Within vdW-DF-cx, the neutral Si vacancy (V(Si)) in Au2 Ba1 Ga1 Si1 in No. 129 (30-atom supercell, elemental reference states) (remark: doubtful: it includes the strain energy of another functional's geometry) is found to have a formation energy of 1.41 eV.

A neutral Ti-on-Rh antisite (Ti(Rh)) (next to 4 Mg, 6 Rh and 4 Ti) in Mg1 Rh3 Ti2 in No. 123 (24-atom supercell, elemental reference states) was studied in r²SCAN+SOC, where its formation energy equals 2.50 eV.

A neutral Tl-on-Na antisite (Tl(Na)) (site 2 of 2) in Ag1 F6 Na2 Tl1 in No. 146 (30-atom supercell, elemental reference states) was studied in HSE, where its formation energy equals 2.29 eV.

Within revTPSS, a neutral C-on-S antisite (C(S)) (next to 6 Ti) in ordered Zr₀.₅Ti₁.₅CS in No. 156 (32-atom supercell, elemental reference states) (remark: doubtful: it includes the strain energy of another functional's geometry) is found to have a formation energy of 3.29 eV.